Computed values

| Compound | Theory | Remark | Activation barrier from the adsorbed reactant [eV] | Energy of the transition state relative to the gas-phase reactant [eV] |
|---|---|---|---|---|
| loss of one I atom from adsorbed SiHI₃ to the surface, forming SiHI₂* and I*, on Si-terminated CoSi₂(111) | r²SCAN+rVV10//rev-vdW-DF2 | the same calculation in rev-vdW-DF2 missed its lab check | 0.35 | -0.32 |